Computed values

1. PbSe₄ [P1]: DEVSIM on a coarser mesh, from AMSET on HSE06's bands ION of the RO nFET 619 μA/μm, ring-oscillator PMOS drive current 502 μA/μm